r²SCAN run on amorphous In-Ga-Zn-O (In:Ga:Zn = 3:2:1), O atom (bonded to 2 In and 1 Ga; 2.89 Å from the defect) at an O vacancy holding one H (charge +1; as H on metal; the missing O was bonded to 2 In, 1 Ga and 1 Zn; nearest metals Ga at 1.9 Å, Zn at 2.5 Å, In at 2.7 Å, In at 3.1 Å and In at 3.6 Å) (remark: such values missed their lab check; a learned potential made the glass) finished: C_Q (e²qQ/h) of ¹⁷O = 5.08 MHz, quadrupole asymmetry parameter η = 0.60
r²SCAN run on low-density a-InGaZnO4 (ρ = 4.75 g/cm³), hydroxyl's H at interstitial H (charge +1) (remark: such values missed their lab check, which had only other elements; a learned potential made the glass; some sites aren't minima in HSE06; some sites include a lasting rearrangement of the glass) finished: average absolute value of C_Q(²H) across 32 sites = 0.254 MHz, smallest absolute ²H quadrupole coupling constant C_Q among 32 sites = 0.116 MHz, ²H quadrupole coupling e²qQ/h (C_Q), largest magnitude among 32 sites = 0.312 MHz, ²H C_Q magnitude std. dev. (1σ, 32 sites) = 0.049 MHz, ²H C_Q magnitude (mean of the 4 sites on O bonded to 1 Ga and 1 Zn) = 0.243 MHz, size of the quadrupole coupling C_Q of ²H (mean over the 4 sites where its O is bonded to 2 In) = 0.288 MHz